DFT results

optB88-vdW on rev-vdW-DF2 geometries run on unmodified cobalt (0001), ordered monolayer of the carboxylic acid C13H26O2 (R-COOH → RCOO* + ½ H2, R = dodecyl), grafting density 3.81 molecules/nm², 1 per simulation cell (remark: not checked against measurements; uncertain by about 0.2 μB) finished: adsorbate-induced shift in the spin moment of the FM slab = 0.0 μB per molecule